## AgZnInTe3 (Cm)
hybrid DFT (HSE06) results
formation energy: -0.5 eV per atom

## YbNi4P2 (P42/mnm)
MACE-MPA-0 (machine-learned potential) results
formation energy: -0.8 eV per atom